Calculated properties

DD-PBE0 on HSE06 geometries gives Mg on Si's site next to Ti on Si's site in 4H-SiC (P63mc) (4H polytype, charge 0, spin 1, on the quasi-cubic site of Si and the quasi-cubic site of Si, about C1 symmetry, nucleus: Si with 4 C at 1.84 to 1.88 Å, 3.78 Å from the atom with the most spin) (remark: the ground state is unsure; the isotropic part lacks core polarization) a ²⁹Si a_iso of 12.4 MHz and a ²⁹Si anisotropic HFCC A_aniso (A∥ = A_iso + 2A_aniso) of 0.24 MHz.
HSE06 predicts that the oxygen-tellurium pair (O_{i}–Te_{Si}) in diamond cubic Si (Fd-3m) (charge +1, spin 1/2, about Cs symmetry, nucleus: Si with 4 Si at 2.35 to 2.36 Å, 5.78 Å from the atom with the most spin, mean of 2 alike) (remark: probably depends on the cell's size; the isotropic part lacks core polarization) has a ²⁹Si a_iso of -22.8 MHz and a ²⁹Si anisotropic HFCC A_aniso (A∥ = A_iso + 2A_aniso) of -0.34 MHz.